Computed values

Within ωB97M-V//ωB97X-D3(BJ), the MoOCl$_4$···SiF(OSiH$_3$)$_3$ reactant complex on the gas-phase pathway to MoOCl$_3$F + SiCl(OSiH$_3$)$_3$ (singlet; second reactant: a molecular model of a fluoride; surface modeled: silica) (remark: not checked against measurements) is found to have an enthalpy at 298 K with respect to the infinitely separated reactants of -47.7 kJ/mol.

Within r2SCAN-D4//PBE0-D3(BJ), the gas-phase reaction [AlMe2(OAc)]2 → 2 AlMe2(OAc) (remark: not checked against measurements) is found to have an enthalpy change of dissociation at 298 K of 122.8 kJ/mol.

Mo(CH$_3$)Cl$_4$* → MoCl$_4$* + CH$_3$* on Mo(321) was studied in harmonic transition-state theory on rev-vdW-DF2 (remark: this method missed its lab check on barriers; only an estimate, as no saddle converged), where its log₁₀ of the forward rate constant k$_f$ (s⁻¹) at 200 °C equals 10.7, its log₁₀ of the forward rate constant k$_f$ (s⁻¹) at 300 °C equals 11.1, its log₁₀ of the forward rate constant k$_f$ (s⁻¹) at 400 °C equals 11.3 and its log10(k$_{rev}$/s⁻¹) at 300 °C, per site at unit coverages equals 0.3.

Within DFT (PBEsol), Al on Ti's site paired with one Ti vacancy in Al2Ti [Cmmm] (with the a axis shorter than b) (remark: the same calculation in r2SCAN missed its lab check on diffusion in compounds) is found to have an E$_f$,eff (300 °C, stoichiometric composition) of 2.40 eV.

an isolated system of one neutral neon atom and one neutral calcium atom (ΔE = E$_{pair}$ − ΣE_atom, lowest electronic state identified) was studied in scalar-relativistic r2SCAN (remark: not checked against measurements), where its two-body interaction energy at 0.125 Å separation equals 10090.8 eV, its two-body interaction energy at 0.15 Å separation equals 7393.7 eV, its two-body interaction energy at 0.2 Å separation equals 4292.2 eV, its two-body interaction energy at 0.25 Å separation equals 2688.1 eV, its two-body interaction energy at 0.3 Å separation equals 1798.8 eV and its two-body interaction energy at 0.35 Å separation equals 1275.7 eV.

Within transition-state theory on r2SCAN+rVV10, ethanethiol adsorbed on a-Si$_3$N$_4$ with 4.3 NH$_2$/nm² and 4.3 NH/nm² (at a gas pressure of 10 Pa, in a 1.16 nm² simulation cell) (remark: not checked against measurements; one patch of a glass that a learned potential made; the slab has a lower form) is found to have a log10 of the fractional coverage of physisorbed or chemisorbed intact molecules in equilibrium with the gas at 250 °C, not counting reactions of -6.6.

Within r2SCAN-D4//ωB97X-D3(BJ), the formation of ScBr$_2$ and SiH$_3$Br from ScBr$_3$ and SiH$_3$ via gas-phase abstraction (remark: the same calculation in ωB97M-V missed its lab check on activation energies; the saddle lies below the separated products) is found to have an enthalpy barrier at 298 K with respect to the free reactants on the doublet potential energy surface of -32.8 kJ/mol.

Within r2SCAN with HSE06 band edges, a substitutional Bi dopant in Ge (chemical potentials referenced to the elemental phases) (remark: an unsure finite-size correction; not checked against measurements) is found to have a formation energy with the Fermi level at midgap of 1.27 eV and a q minimizing the formation energy E$_f$(q) at E$_F$ = E$_g$/2 above the VBM of 1 e.

a 5-layer stack of MoS2 in AbA CaC BcB AbA BaB stacking (stacking listed bottom to top, anions in uppercase) was studied in rev-vdW-DF2 with spin-orbit coupling (remark: not checked against measurements), where its calculated energy gap equals 0.9 eV.

a short-circuited Ag(001)/KNbO$_3$(001)/Ag(001) capacitor with a tetragonal P4mm film (17 cation planes thick, ending in KO, fcc Ag strained to fit the film, abrupt single-domain model) was studied in r2SCAN+rVV10 (remark: not checked against measurements; carriers spilled into the film in r2SCAN+rVV10, so barriers and fields reflect a pinned band edge, not the interface), where its out-of-plane polarization at the film center normalized to the bulk value equals 55 %.

the gas-phase reaction SbMe2(iBu) → SbMe2 + iBu was studied in PBE0-D3(BJ), where its d$_{reactant}$(Sb-C), leaving ligand equals 2.169 Å, its total Wiberg-Mayer bond order to the dissociating ligand equals 0.93, its relaxed force constant of the cleaved bond, before cleavage equals 199 N/m, its Q$_{Bader}$(L), L = leaving ligand, reactant geometry equals -0.34 e and its D$_e$ (frozen fragment geometries) equals 276 kJ/mol.

Within PBE0-D3(BJ)//ωB97X-D3(BJ), gaseous WO3 (name: tungsten trioxide) (remark: not checked against measurements) is found to have a VIE of 11.25 eV, a first adiabatic ionization energy of 10.94 eV, an EA (vertical) of 3.29 eV, an adiabatic electron affinity E$_{ea}$ of 3.45 eV and a negative-ion vertical detachment energy of 3.92 eV.

an extra Ru atom in amorphous HfO2 (Fermi level at mid-gap) was studied in DD-PBE0 on r2SCAN geometries (remark: not checked against measurements; a learned potential made the glass), where its most stable charge state equals 2 e.

Within HSE06 hybrid DFT, Co on the In site in c-In$_2$O$_3$ (charge state 0, S = 2, In site with 6 O neighbors at 2.18 Å on average, approximate S$_6$ symmetry) is found to have a N↑ − N↓ summed over all Co atoms of 3.23 electrons, a N↑ − N↓ summed over all In atoms of 0.02 electrons and a N↑ − N↓ summed over all O atoms of 0.75 electrons.

A surface O atom (bonded to 2 Hf, and to Al of the adsorbate; 0.1 Å above the adsorbate-free surface's top heavy atom; O-Hf 2.02 to 2.22 Å, O-adsorbate Al 1.81 Å) beside reacted AlMe3 (split into C2H6Al (on Hf and O) and CH3 (on Hf)) on pristine (001) facet of m-HfO$_2$ (adsorbed at a surface density of 0.95 × 10¹⁴ per cm²) was studied in r2SCAN on r2SCAN+rVV10 geometries (remark: the surface is metastable, as it has a lower form; other products may be lower), where its Q$_{Bader}$ of O (ground state) equals -1.44 e and its final-state Bader charge of O, including the core-hole charge equals -0.85 e.

monoclinic Ni$_3$Bi$_2$S$_2$ [C2/m] (r2SCAN-relaxed structure, c < b < a) was studied in r2SCAN + spin-orbit coupling + Boltzmann transport with a constant mean free path (remark: the same calculation in r2SCAN missed its lab check), where its apparent carrier concentration from the magnitude of the mean Hall coefficient at 295 K equals 5.89 ×10²² cm⁻³ and its Hall mobility per nm of mean free path at 295 K equals 0.443 cm²/(V s).

Within harmonic transition-state theory on optB88-vdW//rev-vdW-DF2, the elementary step AlH$_3$I* + ScI$_2$* → AlH$_2$I* + ScHI$_2$* on Al/Sc-terminated Al$_3$Sc(111) (remark: the same calculation in rev-vdW-DF2 missed its lab check on barriers; the barrier may be too low, as DFT didn't follow the whole path) is found to have a log10(k$_{rev}$/s⁻¹) at 300 °C, per site at unit coverages of 6.9.

Within RPBE//rev-vdW-DF2, SiF$_3$I* → SiF$_2$I* + F* on C49 TiSi$_2$(021) (Si-terminated, a < c < b setting) (remark: the path may rise further; only an estimate, as no saddle converged; the reactant is unbound in this method, so this means little) is found to have a barrier height from the adsorbed reactant to the transition state of 0.53 eV.

the gas-phase ion-pair formation e⁻ + C4F10 → CF3CFCF2CF3⁺ (rearranged) + F⁻ + e⁻ (parent molecule: decafluorobutane) was studied in r2SCAN-D4//ωB97X-D3(BJ) (remark: not checked against measurements), where its 0 K thermochemical threshold energy equals 10.95 eV.

A Si atom (in Cl3H2HfO3Si; bonded to O and 3 Cl) of the adsorbed product of the step Hf-O-H* + SiCl4 → Hf-O-SiCl3* + HCl (earlier: HfCl4 binds at O-H and loses Cl as HCl, then H2O replaces the grafted group's Cl with OH, releasing HCl (three times)) on silanol-terminated SiO$_2$ (α-cristobalite, (101) face) with 4.9 single ≡Si–OH sites per nm² (adsorbed at a surface density of 0.61 × 10¹⁴ per cm²) was studied in PBEsol ΔSCF on r2SCAN+rVV10 geometries (remark: not checked against measurements; the product may have lower forms), where its XPS chemical shift of Si 2p3/2 vs. Si bonded to 4 Cl in SiCl$_4$(g) equals -1.30 eV.

gaseous Mo(allyl) (name: (allyl)molybdenum) was studied in CCSD(T)//ωB97X-D3(BJ) (remark: not checked against measurements; a ground state's spin is unsure), where its adiabatic electron affinity E$_{ea}$ equals 0.71 eV and its negative-ion vertical detachment energy equals 0.68 eV.

Within r2SCAN+rVV10, wurtzite Al$_{0.75}$Sc$_{0.25}$N with 16.7% Y on the cation sublattice ((0001) film, ε$_{xx}$ = ε$_{yy}$ = -3%, single SQS cell (Al$_{28}$Sc$_{12}$Y$_8$N$_{48}$)) (remark: this method missed its lab check) is found to have an optical dielectric constant normal to the c-axis of 5.25 and an electronic contribution-only relative permittivity ε$_∞$,33, 3 ∥ c of 5.39.

wurtzite AlN with Ca on 8.33% of the cation sites and Hf on 8.33% of the cation sites ((0001) film at +2% biaxial strain, one quasi-random Al40Ca4Hf4N48 cell, single domain) was studied in r2SCAN meta-GGA (remark: not checked against measurements), where its stress-form piezoelectric constant (e33) equals 2.17 C/m², its stress-form piezoelectric constant (e31) equals -0.52 C/m², its stress-form piezoelectric constant (e15) equals -0.19 C/m² and its effective piezoelectric stress coefficient e$_{31}$,f of a clamped film equals -1.50 C/m².

the reaction Ti(C2H5)CpCl2* + H* → TiCpCl2* + C2H6* on Al-terminated γ-TiAl(110) was studied in rev-vdW-DF2 (remark: this method missed its lab check; the barrier may be far too high, as the path may not begin at the reactant's lowest pose), where its activation barrier from reactants adsorbed at infinite separation equals 1.36 eV.